compound, case, theory, remark, r_min(S–Si) measured from the solute [Å], r_min(S–Ti) measured from the solute [Å], r_min(S–N) measured from the solute [Å], Bader partial charge of the S impurity atom [e], site volume of the S solute from Voronoi tessellation [Å³]
S substituting for Mo at the coincidence interface of tetragonal MoSi2(110) with TiN(001), "most stable site, one solute atom per 1.06 nm², matched at 6:12 surface cells, rotated by 1.7°, TiN strained by 2.7% and -3.8%", DFT-r2SCAN, "an idealized interface, with no sites tried inside the TiN", 2.21, 2.37, 2.94, -1.38, 16.1